First-principles data

[r²SCAN] Ti2AlN (space group P63/mmc), interstitial O, under 1 bar each of H2O and H2, if no compound forms (remark: not checked against measurements; beyond the dilute limit, so only a formal value): base-10 logarithm of the solid solubility of oxygen at 100 °C in atoms per matrix atom = 17.3, base-10 logarithm of the solid solubility of oxygen at 400 °C in atoms per matrix atom = 8.4, base-10 logarithm of the solid solubility of oxygen at 800 °C in atoms per matrix atom = 4.4